Simulation summary

According to ωB97M-V/SMD//B3LYP-D4 with no outer waters, aqueous-phase [Cd(C2H5O7P2)(H2O)4]− (octahedral, singlet, ligand bound by 2 phosphoryl O, protonated at alcohol O and phosphoryl O; ligand, in any protonation state: 1-hydroxyethane-1,1-diphosphonate) has a net atomic charge of cadmium from intrinsic atomic orbitals of 1.58 e, an IAO-based charge of coordinated 1-hydroxyethane-1,1-diphosphonate of -2.62 e, an average net charge per water ligand from IAO population analysis of 0.01 e and a max q_IAO(H) of 0.431 e.